DFT results

NH3 on Br/Mo(321) at an Br precoverage of 6.3 atoms/nm², lateral cell area: 1.11 nm² by rev-vdW-DF2 (remark: the layer rearranges into a higher form than its reference, and a lower one may exist) => shortest bond from adsorbate N to surface Mo 2.29 Å, N-H bond length within the adsorbate 1.03 Å